First-principles data

Crystal & Space group & System & Functional & Remark & Result \\
\hline
tetragonal YAgIn2 & I4/mmm & - & r2SCAN+rVV10 & - & magnetic moment 0.00 μB/atom \\
(111) tetragonal TlBrF surface & P4/mbm & - & r2SCAN+rVV10 & - & surface formation energy 0.20 J/m2 \\
(110) monoclinic Cu2ZnSiTe2S2 surface & C2 & - & r2SCAN meta-GGA & - & surface formation energy 0.32 J/m2 \\
Mg2Pd5Pt4 & P-1 & neutral Pd vacancy, Pd-rich & r2SCAN meta-GGA & - & formation energy 1.03 eV \\
SrCaSmBiO6 & P-1 & - & r2SCAN+rVV10 & - & volume per atom 14.7 Å³/atom \\
HfTi2C2 & C2/c & - & r2SCAN meta-GGA & - & volume per atom 13.0 Å³/atom \\
monoclinic NiTeO4 & P21/c & - & r2SCAN meta-GGA & - & bulk elastic modulus 167 GPa \\
(131) orthorhombic Ti2Ga5 surface & Cmcm & - & r2SCAN meta-GGA & perhaps lowered by a distortion & surface formation energy 1.42 J/m2 \\
ZrHg2 & I4/mmm & - & r2SCAN meta-GGA & - & volume per atom 21.4 Å³/atom \\
monoclinic Bi2P4O13 & C2/c & - & r2SCAN+rVV10 & - & heat of formation -2.19 eV atom⁻¹ \\
Ag2Zn2TeO6 & C2/m & - & HSE06 hybrid DFT & - & calculated band gap Eg 2.13 eV \\
hexagonal Sr3GaN3 & P63/m & neutral N vacancy (V_N), N-rich & r2SCAN meta-GGA & - & formation energy 1.30 eV \\
Mg4TeSe3 & P-43m & - & HSE06 hybrid DFT & - & heat of formation -1.30 eV atom⁻¹ \\
M'-type LuTaO4 & - & substitutional Ru impurity at the Ta site (Ru_Ta) & r2SCAN, against HSE06's band edges & - & acceptor energy level EA measured from the top of the valence band 3.24 eV; ionization energy of the deepest defect level, measured from the nearer band edge 2.51 eV \\
CeNiSb2 & P4/nmm & - & r2SCAN+rVV10 & - & heat of formation -0.80 eV atom⁻¹ \\
tetragonal Li4OCl2 & I4/mmm & - & an optimally tuned hybrid (PBE-based) & - & calculated difference between the minimum direct gap and the fundamental gap with the optimally tuned hybrid functional 0.41 eV; tuned fraction of short-range exact exchange 33.8 %; spread of the WF selected for tuning 3.75 Å² \\
orthorhombic Sc5As4S & Immm & neutral S vacancy (V_S) & r2SCAN meta-GGA & - & ΔM_tot per vacancy 0.00 μ_B \\
Sr8Cu3In4N5 & Immm & (031) surface & r2SCAN meta-GGA & - & surface formation energy 0.79 J/m2 \\
hexagonal Zr5CSb3 & P63/mcm & - & r2SCAN meta-GGA & - & bulk elastic modulus 123 GPa \\
(001) tetragonal NaMgAs surface & P4/nmm & - & r2SCAN+rVV10 & - & surface formation energy 0.39 J/m2 \\
(310) tetragonal V5SiC2 surface & I4/mcm & - & r2SCAN meta-GGA & - & surface formation energy 2.89 J/m2 \\
orthorhombic Ho2Te5 & Cmcm & - & rev-vdW-DF2 & 4f levels left out & calculated band gap Eg 0.00 eV \\
rhombohedral Cd2In2S5 & R3m & - & r2SCAN+rVV10 & - & volume per atom 24.2 Å³/atom \\
(221) L12 Mn3Ge surface & - & - & r2SCAN meta-GGA & - & surface formation energy 1.49 J/m2 \\